Computed values

Compound & System & Method & Remark & Result \\
\hline
m-HfO2 & interstitial calcium diffusion, path: the lowest for long-range travel within one plane, charge +2 & r2SCAN & a rival form or path lies close; not checked against measurements & pressure derivative of the migration barrier, dE_m/dP 8.8 Å³; rate of change of the diffusion barrier with equibiaxial tensile strain in the (001) plane -75 meV/%; change in migration barrier per unit tensile strain, uniaxial stress along [100] -71 meV/% \\
cubic BAs & interstitial fluorine diffusion, path: the lowest for long-range travel, charge -1 & r2SCAN & a rival form or path lies close; not checked against measurements & pressure derivative of the migration barrier, dE_m/dP 3.5 Å³; dE_m/dε for in-plane biaxial strain, (001) plane (ε > 0 in tension, min. over orientations) -84 meV/%; highest slope of migration energy vs. tensile biaxial strain in the (001) plane among hop orientations 25 meV/%; min. dE_m/dε over orientations (uniaxial stress ∥ [110], tensile ε > 0) -151 meV/%; maximum strain derivative of the migration barrier over orientations, uniaxial stress along [110] (tensile strain positive) 69 meV/% \\
Nb & interstitial hydrogen diffusion, path: the lowest for long-range travel & PBEsol & an unconfirmed saddle; this method missed its lab check & pressure derivative of the migration barrier, dE_m/dP 0.1 Å³ \\